Calculated properties

Calculations on Cu4O(AsO4)2 in P-1 with r2SCAN yield an electron mass (at 7° from c) of 4.2 m_e, an electron mass (at 10° from b) of 5.1 m_e and an electron mass (at 9° from the normal to the bc plane) of 18 m_e. Calculations on N1 Y3 Zn1 in Pnma with r2SCAN yield a resistivity times mean free path along worst axis of 174 ×10⁻¹⁶ Ω m². With r2SCAN, we obtain for O6 Pd1 Rh1 Sr1 in P312 a nearest neighbours (Rh–O) of 1.93 Å, a nearest neighbours (Pd–O) of 1.98 Å and a nearest neighbours (Sr–O) of 2.51 Å. Calculations on Ba1 Te3 Ti1 in C222₁ with r²SCAN+rVV10 yield a colour CIELAB (L*) of 65, a colour CIELAB (a*) of -1, a colour CIELAB (b*) of 0.00 and a colour CIELAB (C*) of 1. With HSE06, we obtain for LaYCo2O6 in Pmc21 a theoretical band gap of 2.99 eV. With r²SCAN+U, we obtain for Fe1 In2 O7 Sb1 in Imma an electron density of states mass of 0.26 m_e, an effective density of conduction states at 300 K of 3.3e+18 per cm³, a distance to the next conduction band of its spin of 1.30 eV, a hole mass of 3.3 m_e, a hole density of states mass of 6.5 m_e and an effective density of valence states at 300 K of 4.2e+20 per cm³. Calculations on Mn3 Rh4 Zr1 in Im-3m with r2SCAN yield a field gradient's asymmetry (Rh) of 0.00. With r2SCAN, we obtain for Mn3 Rh1 Ti4 in Pmmm a states at the Fermi level per eV per atom of its element (Ti 3d) of 0.37, a states at the Fermi level per eV per atom of its element (Mn 3d) of 0.78 and a states at the Fermi level per eV per atom of its element (Rh 4d) of 0.18. Calculations on Ce1 F8 Li1 Na2 in P2/m with HSE06 yield a theoretical least direct gap of 4.33 eV. Calculations on Ag4 Au3 Ga1 in Immm with r2SCAN yield a nearest neighbours (Ag–Au) of 2.79 Å, a nearest neighbours (Au–Ga) of 2.79 Å and a nearest neighbours (Ag–Ag) of 2.82 Å. Calculations on Bi1 Ru2 Sc1 in Fm-3m with r2SCAN yield a states at the Fermi level of 0.048 per eV per atom. Calculations on Ag2 Cl6 I1 in C2/c with r²SCAN+rVV10 yield a formation energy of -0.47 eV/atom. With r2SCAN, we obtain for Cl3 La3 Np1 O6 in P6₃/m an energy above hull of 0.0 meV/atom, a cohesive energy of 6.21 eV/atom, a density of 6.43 g/cm³ and a formation energy with spin-orbit coupling of -3.380 eV/atom. With r²SCAN+U+rVV10, we obtain for Co1 O8 Tc2 in P-3m1 a mean electron effective mass of 7.10 m_e. Calculations on C₃H₅N₇O₇ in Pc with HSE06 yield a theoretical least direct gap of 3.64 eV and a theoretical band gap with spin-orbit coupling of 3.63 eV. With r2SCAN, we obtain for Sc4Co2Ru in R-3m (remark: With all its spins parallel, the crystal lies 3.9 meV per spin above this order in r2SCAN, which is far less than in the model. So its spins don't follow the model, and none of these values can be relied on) a Curie Weiss temperature of -73 K.